DFT results

When Zr3NbAl2C2 (space group P-3m1) (P-3m1 order with 17% unlike pairs) is calculated with TPSS (remark: doubtful: it includes the strain energy of another functional's geometry), the energy relative to the ordered P3m1 structure is -0.082 meV/atom.
When hexagonal ordered Ta0.375Nb0.625N (space group No. 187) (ordered P-6m2 structure with 19% unlike-atom pairs) is calculated with DFT (LDA) (remark: doubtful: it includes the strain energy of another functional's geometry), the energy relative to the ordered P3m1 structure is -0.553 meV/atom.
When trigonal As2 Bi2 Hf3 Ti1 (space group No. 164) (ordered P-3m1 structure with 50% unlike-atom pairs) is calculated with vdW-DF-cx (remark: doubtful: it includes the strain energy of another functional's geometry), the energy relative to the ordered P3m1 structure is 0.117 meV/atom.
We ran DFT (LDA) on Hf3NbC2Si2 (space group P-6m2) (remark: doubtful: it includes the strain energy of another functional's geometry) and found that its energy relative to the ordered P3m1 structure is -1.857 meV/atom.
When hexagonal ordered Hf0.75Ti0.25P (space group No. 187) (ordered P-6m2 structure with 0% unlike-atom pairs) is calculated with PET-OMAD-S (machine-learned potential), the energy relative to the ordered P3m1 structure is 1.340 meV/atom.